We ran r2SCAN+U on V2TiCaO7 (Pnma) and found that its highest magnetic moment on any atom is 0.71 μ_B, its magnetization is 0.00 T and its FM stabilisation energy against the most favourable competing order is -1 meV per magnetic atom. We ran r2SCAN+U on Ni2Si4O11 (P1) and found that its highest magnetic moment on any atom is 1.70 μ_B and its magnetization is 0.21 T. We ran r2SCAN+U on NiMg4O5 (Ama2) and found that its highest magnetic moment on any atom is 1.67 μ_B, its magnetization is 0.00 T and its FM stabilisation energy against the most favourable competing order is -61 meV per magnetic atom. We ran r2SCAN+U on OsNi19O20 (P-1) and found that its highest magnetic moment on any atom is 1.66 μ_B, its magnetization is 0.03 T, its magnitude of the spin polarisation P at the Fermi energy is 48 % and its FM stabilisation energy against the most favourable competing order is -86 meV per magnetic atom. When PdMnSb4 (P2/m) is calculated with DFT (r2SCAN), the highest magnetic moment on any atom is 3.46 μ_B, the magnetization is 0.00 T, the magnitude of the spin polarisation P at the Fermi energy is 0.00 % and the FM stabilisation energy against the most favourable competing order is -78 meV per magnetic atom. We ran r2SCAN+U on Al3TaMo4O20 (P-1) and found that its highest magnetic moment on any atom is 0.74 μ_B, its magnetization is 0.00 T and its FM stabilisation energy against the most favourable competing order is -1 meV per magnetic atom. When Zr7GdO15F (P1) is calculated with DFT (r2SCAN) (remark: the magnetic order is undecided), the highest magnetic moment on any atom is 6.82 μ_B, the magnetization is 0.28 T and the FM stabilisation energy against the most favourable competing order is 0.0 meV per magnetic atom. We ran hybrid DFT (HSE06) on BiMn3IO24Se7 (P1) (remark: the magnetic order is undecided) and found that its highest magnetic moment on any atom is 2.60 μ_B, its magnetization is 0.00 T and its FM stabilisation energy against the most favourable competing order is -1 meV per magnetic atom.